Compound, Case, Theory, Result
1T-vanadium disulfide, +2.25% shear strain between [11-20] and [0001], LDA (VWN), D(E) averaged from about 0.2 eV below to about 0.2 eV above EF 0.848 states/eV per atom; Fermi velocity averaged over the Fermi surface 2.649 10⁵ m/s; largest on-site spin moment 0.000 μ_B
NiAs-type scandium monotelluride, -, HSE, D(E) averaged from about 0.2 eV below to about 0.2 eV above EF 0.538 states/eV per atom; Fermi velocity averaged over the Fermi surface 3.649 10⁵ m/s